First-principles data

Task: estimate the SCAN+rVV10 result for neutral Al(Sc) (site 1 of 4) in Sc9ZrAl2 (P4/mmm) (24 atoms per supercell, pure elements as reference) (remark: doubtful: it includes the strain energy of another functional's geometry).
Answer: E_form -0.70 eV

Task: estimate the PBEsol result for NpAl4 (Imma) (remark: not the ground state).
Answer: mean density of states in a window of roughly ±0.4 eV centred on EF 1.462 states/eV per atom, DOS spin polarization near EF 68.04 % and maximum local spin moment 3.438 μ_B

Q: What does PBEsol give for neutral Zr(Fe) in Zr2FeAl3 (R-3m) (simulation box of 24 atoms)?
A: The mean density of states in a window of roughly ±0.4 eV centred on EF is 0.912 states/eV per atom and the maximum local spin moment is 1.373 μ_B.

Task: estimate the PBEsol result for a Pb2SnS2Te(10-10) slab (P-3m1) (t_film = 3.7 Å) (remark: doubtful: the cell's symmetry or starting geometry may have kept it from a lower structure).
Answer: E_surf 0.51 J m⁻²

Task: estimate the PBEsol result for a Sc2CoAs(110) slab (Amm2) (t_film = 7.8 Å).
Answer: E_vac − E_CBM 3.49 eV

Q: What does PBEsol give for Sn substituting for Al (next to 2 Ni and 6 Ru) in Ru6NiAl7 (R-3) (1 in 14)?
A: The substitutional energy is 1.10 eV.

Q: What does rMS-RPBEl give for a W3Ag2(110) slab (C2/m) (t_film = 8.4 Å) (remark: doubtful: it includes the strain energy of another functional's geometry)?
A: The E_surf is 2.10 J m⁻².

Task: estimate the LDA result for Mg2Al2S2Se3 (P-3m1).
Answer: formation energy from the elements -1.16 eV per atom

Task: estimate the r2SCAN+SOC result for MgHgS2 (Pna21).
Answer: hole effective mass mh* harmonically averaged over directions 0.620 m_0

Task: estimate the PBEsol result for a (100)-cut slab of BaPtGa3 (about 11 Å thick, with germanium in place of the outermost gallium).
Answer: calculated band-gap energy 0.00 eV

Q: What does r2SCAN+D3(BJ) give for a neutral Ba-on-Zr antisite in BaZrSiO5 (C2/c) (32-atom cell)?
A: The net magnetic moment of the simulation cell (spin only) is 2 μ_B and the maximum local spin moment is 0.566 μ_B.

Task: estimate the PBEsol result for Bi substituting for Sn in TlSnCl3 (R3c) (1 in 6) (remark: doubtful: the moment doesn't fit the electron count, so bands are partly filled on this k-mesh).
Answer: net magnetic moment of the simulation cell (spin only) 0.556 μ_B and maximum local spin moment 0.163 μ_B

Task: estimate the HSE06 result for a (100)-cut slab of La5Ir2Zn5 (film thickness ~12 Å, plane indexed on the ordered lattice, Sc replacing the outermost La atoms).
Answer: work function φ 3.07 eV

Q: What does MS2 give for a GaBiTe2(10-10) slab (R-3m) (t_film = 7.6 Å)?
A: The calculated lowest direct band-gap energy E_dir is 0.489 eV.

Task: estimate the HSE06 result for an InMnI3(110) slab (C2/m) (t_film = 8.5 Å) (remark: not the ground state).
Answer: calculated band-gap energy 2.87 eV

Q: What does SevenNet-l3i5+D3(BJ) (machine-learned potential) give for a CdHg2Se3(010) slab (Cc) (t_film = 6.5 Å)?
A: The E_surf is 0.39 J m⁻².

Task: estimate the PET-OMat-S+D3(BJ) (machine-learned potential) result for Cu(Ru) in TiSi2-type RuAl2 (substitution level 1/8).
Answer: substitutional energy 2.39 eV

Q: What does HSE06 give for the (100) surface of CuIn2AsS2 (I-4m2) (4.1 Å film)?
A: The E_vac − E_CBM is 3.91 eV.

Task: estimate the PBEsol result for ZnHgGe2P2As2 (P1).
Answer: bulk modulus B 72 GPa

Task: estimate the HSE06 result for a Ca4SnP(101) slab (P4/mmm) (t_film = 8.2 Å).
Answer: calculated band-gap energy 0.00 eV

Q: What does r2SCAN give for Cl substituting for Se in a sheet of SnSe2 (1 in 24)?
A: The substitutional energy is -0.70 eV.

Q: What does HSE12s give for a SrMgZn2Ge2(11-20) slab (P-3m1) (t_film = 6.4 Å) (remark: doubtful: it includes the strain energy of another functional's geometry)?
A: The E_surf is 0.78 J m⁻².

Task: estimate the SevenNet-l3i5+D3(BJ) (machine-learned potential) result for a sheet of HBiSe2O6 (Cmc21) (2 layers).
Answer: cleavage energy 0.16 J m⁻²

Task: estimate the PBEsol result for Al substituting for Cu in Cu6MnO8 (I4/mmm) (1 in 12) (remark: doubtful).
Answer: substitutional energy -3.75 eV